First-principles data

formula & space group & system & functional & remark & result \\
\hline
gaseous BF2Br & - & name: bromodifluoroborane & G0W0@ωB97X-D3(BJ)//ωB97X-D3(BJ) & not checked against measurements & BE of occupied level 8 (levels counted from the highest, degeneracies grouped) 20.8 eV; BE of occupied level 9 (levels counted from the highest, degeneracies grouped) 25.3 eV; BE of occupied level 10 (levels counted from the highest, degeneracies grouped) 38.6 eV; BE of occupied level 11 (levels counted from the highest, degeneracies grouped) 39.5 eV \\
4H-silicon carbide & - & pair made of substitutional Al on the Si site and substitutional O on the C site, 4H polytype, charge -1, on the Si site with 4 C at 1.88 to 1.89 Å and the C site with 4 Si at 1.88 to 1.90 Å, atom: O with 2 Si at 1.71 to 1.75 Å and 1 Al at 1.91 Å, part of the defect & PBEsol ΔSCF on r2SCAN geometries & such values missed their lab check & O 1s XPS chemical shift vs. O on the C site (q = +2) -2.52 eV \\
α-quartz GeO2 & P3121 & P on Ge's site next to Y on Ge's site, charge 0, C1 symmetry, local vibrational mode: the 2nd highest of 9, mainly a stretch of O-P & r2SCAN & its lab check passed, but had no case like this & mode frequency (harmonic) 1079 1/cm; harmonic wavenumber after ¹⁶O → ¹⁸O isotopic substitution of one oxygen atom 1.54 Å from the defect's phosphorus 1043 1/cm \\
reaction Rh(MeCp)(chd)* → Rh(MeCp)* + chd* on Rh(111) precovered with 7.6 CO per nm² & - & 1.57 nm² cell, chd: 1,3-cyclohexadiene & rev-vdW-DF2 & the barrier may be too high, as the path starts above the reactants' lowest state & stretched Rh-C bond length in the TS geometry (bond breaking) 2.36 angstrom; abs(ν$_{imag}$) at the TS, rigid slab 30 1/cm; net atomic Bader charges summed over the adsorbate in the transition state 1.04 e; change in forward activation energy on including zero-point energy -0.06 eV \\
alpha-cristobalite SiO$_2$ (101) surface carrying 4.9 × 10¹⁴ single silanols/cm² & - & band of the antisymmetric C-H stretch of CH3 bonded to C (2 modes per cell) at the reacting site after the step O-MoCl4* + AlEt3 → O-MoEtCl3* + AlEt2Cl (earlier: MoCl5 binds at O-H and loses Cl as HCl), 1.6 nm² cell & PBEsol & another conformer than in r2SCAN+rVV10; the product may have lower forms & mean bond length ⟨r⟩ of the stretching bonds 1.103 angstrom \\
the reaction CH3OH* → CH3* + OH* on Ru(10-15) precovered with 1.2 chd per nm² & - & 1.69 nm² cell, chd: 1,3-cyclohexadiene & r2SCAN+rVV10//rev-vdW-DF2 & the same calculation in rev-vdW-DF2 missed its lab check on clean surfaces' barriers & reaction barrier measured from the adsorbed reactant 1.54 eV; E$_a$ of the reverse step, with the products adsorbed apart as the reference 2.92 eV; energy of the activated complex relative to the reactant in the gas phase 0.60 eV \\
Si(111), with one OH on each top Si atom & - & ordered monolayer of the aminosilane C10H17NSi (O-H* + R-SiMe2(NMe2) → O-SiMe2R* + HNMe2, R = phenyl) & r2SCAN+rVV10 on rev-vdW-DF2 geometries & this kind of calculation missed its lab check; at one density or more, includes a rearrangement of the surface & molecular areal density of lowest energy per molecule (candidates 2.23, 2.61 and 3.13) 2.23 molecules/nm² \\
zinc-blende InP & F-43m & N on P's site next to a vacancy of P, charge -1, C1 symmetry, local vibrational mode: the 2nd highest of 3 & RPBE at r2SCAN's lattice & - & harmonic frequency calculated in the 64-atom host supercell with one k-point 447 1/cm \\
gaseous YCl2(NCO) & - & name: dichloro(isocyanato)yttrium & binary-encounter-Bethe (BEB) theory on G0W0 levels//ωB97X-D3(BJ) & not checked against measurements & electron-impact total ionization cross section (TICS) at 12 eV 0.147 Å²; electron-impact total ionization cross section (TICS) at 15 eV 2.24 Å²; electron-impact total ionization cross section (TICS) at 20 eV 5.87 Å²; electron-impact total ionization cross section (TICS) at 30 eV 10.7 Å²; electron-impact total ionization cross section (TICS) at 50 eV 14.7 Å²; electron-impact total ionization cross section (TICS) at 70 eV 15.6 Å² \\
a Si vacancy near the interface of SiO2 on Si0.5Ge0.5(001) strained to Si & - & 0.6 Å into the amorphous SiO2 from interface 1, at a site bonded to 1 Ge + 2 O + 1 Si & HSE06 & one site in one model; shallow levels aren't counted; its rebonding leaves an atom further out short of a bond & energetically favoured charge state with E$_F$ at the top of the Si$_{0.5}$Ge$_{0.5}$ valence band 0.00 e; favored charge state under n-type-limit conditions, E$_F$ = E$_C$ of Si$_{0.5}$Ge$_{0.5}$ -2 e \\
clean Ge(100)-p(2×2) with buckled dimers & - & Cl atom (in Cl3Ti; bonded to Ti; Cl-Ti 2.17 Å) of the adsorbed product of the step TiCl4 → TiCl3* + Cl*, coverage 0.78 per nm² & PBEsol ΔSCF on r2SCAN+rVV10 geometries & its lab check passed, but had no case like this; the product may have lower forms; less sure, as electrons probably drifted into a level that the hole pulls down & Cl 2p3/2 binding energy (referenced to the vacuum level of the adsorbate-free surface, calibrated to one measured line) 203.43 eV \\
porous organosilicate glass (SiCOH) with a CH3:Si ratio of 2:3 (Si$_{27}$C$_{18}$O$_{45}$H$_{54}$ model) & - & one NO molecule, at one cell's bottleneck, centred 2.99 Å from the nearest atom of the undisturbed glass, closest contact N to H 2.86 Å & transition-state theory on r2SCAN+rVV10 & not checked against measurements; the glass is a bond-switching model; the search can miss sites where the gas takes an electron or reacts; a lower path may be missing; the top is approximate, as no saddle converged; uncertain by an order of magnitude or more; a real film may be far more permeable & decadic logarithm of the gas permeability coefficient in mol·m⁻¹·s⁻¹·Pa⁻¹ for that cell at infinite dilution and 25 °C -11.7; decadic logarithm of the gas permeability coefficient in mol·m⁻¹·s⁻¹·Pa⁻¹ for that cell at infinite dilution and 200 °C -12.1; decadic logarithm of the gas permeability coefficient in mol·m⁻¹·s⁻¹·Pa⁻¹ for that cell at infinite dilution and 400 °C -12.3 \\
Ga$_2$O$_3$ in the amorphous phase & - & O atom (bonded to 3 Ga at 1.81 to 1.91 Å), defect-free, quenched sample 8 & LAK on r2SCAN geometries & such values missed their lab check; a learned potential made the glass & ¹⁷O QCC (C_Q) 5.68 MHz \\
hexagonal La$_2$O$_3$ with a bare (0001) surface & - & Cl atom (in ClF; bonded to F, and to La of the surface) of reacted ClF3 (split into ClF (on La) and 2 × F (on La)), coverage 0.83 per nm² & r2SCAN ΔSCF on r2SCAN+rVV10 geometries & its lab check passed, but had no case like this; other products may be lower; a little less sure, as it converged slowly & Cl 2p3/2 binding energy (referenced to the vacuum level of the adsorbate-free surface, calibrated to one measured line) 205.26 eV \\
IGZO (InGaZnO$_4$) & P2/m & pair made of a missing In atom and a missing O atom, with its cations ordered, on the In site with 6 O neighbours at a mean 2.19 Å and the O site with 3 In + 1 Zn neighbours at a mean 2.12 Å, net spin 1 μB at charge +2 and 2 μB at charge +1, in a metastable form at charge +2 & DD-r2SCAN & may be a broken-symmetry spin state; one charge is never the lowest (negative U); the carrier's state changes on the way, so the curve is extrapolated; from an extrapolated curve; such barriers missed their lab check, and real ones can be far lower & classical barrier to electron trapping by the defect in charge state +2, from configuration-coordinate curves 0.88 eV \\
monoclinic (P21/c) HfO2 with C on 3.12% of the anion sites and compensating vacancies on 3.12% of the O sites & - & stress-free, Hf32C2O60 cell & r2SCAN & - & mean static k value at fixed strain 17.6; smallest eigenvalue of the static ε$_r$ tensor at zero strain change 15.3; ε$_2$^S (static, ε$_1$^S ≤ ε$_2$^S ≤ ε$_3$^S, principal values) 18.5; highest principal static relative permittivity at constant strain 18.9 \\